Calculated properties

SrY4Se5 (space group R-3m, #166), neutral missing yttrium atom (site 1 of 2), periodic cell with 30 atoms by r2SCAN meta-GGA -> average outward relaxation of the first-neighbor shell around the defect 0.001 Å, maximum host-atom displacement 0.099 Å
Pb4Cd3Te2SSe4 (space group Cm, #8) by r2SCAN meta-GGA (remark: doubtful: the cell and its end members may not have kept one structure) -> energy of mixing ΔE_mix (reference states: Pb4Cd3S3Se4 and Pb4Cd3Te3Se4, both in space group Cm) 5.987 meV atom⁻¹
TiNiAg (space group I4mm, #107), zinc substitutional on nickel, substituted fraction x = 1/9 by r2SCAN+rVV10 -> substitution energy 0.43 eV
Co3PtPd (space group R3m) by DFT (PBEsol) (remark: without LO-TO splitting) -> top zone-centre optical mode 296 cm-1
Sn2NiF6 (space group P-3, #147), sheet, 1-layer-thick film by PBEsol+SOC -> ionisation energy 6.47 eV
(100) Hf3CoGe2 surface (space group Pnma, #62), 10.5 Å slab by r2SCAN+rVV10 -> surface energy γ 2.07 J m-2
(001) CrB-type strontium monogermanide surface, 10.3 Å slab by vdW-DF3-opt2 (remark: doubtful: it includes the strain energy of another functional's geometry) -> surface energy γ 0.74 J m-2
zircon-type ZrSiO4, gallium substitutional on silicon, substituted fraction x = 1/6 by PET-OMat-S (machine-learned potential) -> substitution energy 5.26 eV